[GGA-PBEsol] Hf2CSe in R3m: electron-phonon resistivity at 300 K = 24.2 micro-ohm cm